With rev-vdW-DF2//r²SCAN+rVV10, we obtain for initially bare wurtzite ZnO(10-10), after adsorbing 1.5 HCl per nm² (1.34 nm² cell) a shift of the vacuum level from the unmodified surface (against the potential deep in the slab) of 0.77 eV. Calculations on 4H-SiC(0001), with one OH on each top Si atom, after replacing 6.1 OH per nm² by F (0.98 nm² cell) with RPBE//r²SCAN+rVV10 (remark: on the hexagonally stacked one of this polytype's two terraces; r2SCAN+rVV10 missed its lab check on level shifts; the starting surface has a lower form) yield a shift of the vacuum level from the unmodified surface (against the potential deep in the slab) of 0.84 eV. Calculations on initially bare InP(110), after adsorbing 10.9 Cl per nm² (1.47 nm² cell) with HSE06//r²SCAN+rVV10 (remark: a rebuilt layer, which a real surface needn't reach; r2SCAN+rVV10 missed its lab check on level shifts) yield a shift of the vacuum level from the unmodified surface (against the potential deep in the slab) of 0.59 eV. With HSE06//r²SCAN+rVV10, we obtain for hydroxylated m-ZrO2(-111) (4.5 bridging OH nm⁻²) after exchange of 3.0 OH nm⁻² for F (cell area 1.33 nm²) a shift of the vacuum level from the unmodified surface (against the potential deep in the slab) of 0.41 eV.